DD-RSH-CAM predicts that interstitial Cr in Si2ON2 (Cmc21) has a nearest-neighbour Cr–O distance, charge state +3 of 1.95 Å, a nearest-neighbour Cr–O distance, charge state +2 of 2.10 Å, a nearest-neighbour Cr–O distance, charge state +1 of 2.29 Å, a nearest-neighbour Cr–O distance, charge state -1 of 2.31 Å and a nearest-neighbour Cr–N distance, charge state -3 of 2.03 Å.

DD-RSH-CAM predicts that a Cr interstitial in rock-salt MgO has a nearest-neighbour Cr–O distance, charge state +2 of 1.96 Å, a nearest-neighbour Cr–O distance, charge state +1 of 1.91 Å and a nearest-neighbour Cr–O distance, charge state 0 of 1.88 Å.